Calculated properties

HSE06-D3(BJ)//r²SCAN+rVV10 predicts that the etch step *Ta + *OH + HF(g) + H2O(g) → *Ta-F + H2O(g) + H2O(g) (HF turning OH into H2O, with H2O as the proton's relay) on OH-functionalized amorphous Ta2O5 at 4.7 OH/nm² (at a site with one Ta that starts bonded to O at 1.88, O at 1.89, O at 1.90, O at 1.91 and O at 2.05 Å, 1.27 nm² cell) (remark: not checked against measurements; a better way to the gas may need less; one patch of a glass that a learned potential made; the surface is metastable, as it has a lower form) has an energy required to desorb both gaseous products of 1.45 eV.